Simulation summary

Within r²SCAN, an O atom (bonded to 3 In and 1 Zn; 3.37 Å from the defect) at interstitial H (charge -1; as H on metal; nearest metals Zn at 1.6 Å, Ga at 2.0 Å, Zn at 3.0 Å, Zn at 3.1 Å and In at 3.2 Å) in InGaZnO₄ (amorphous, low density, 5.53 g/cm³) (remark: not checked against measurements; a learned potential made the glass; usually not the lowest form at this charge; without the cell's charged background, about 0.2 eV higher per unit of positive charge; with the core hole its sign may differ) is found to have an initial-state O 1s core-level shift (CLS) from the mean O binding energy in the defect-free film of -0.12 eV and a defect-induced initial-state shift in the O 1s binding energy of the same atom of -0.21 eV.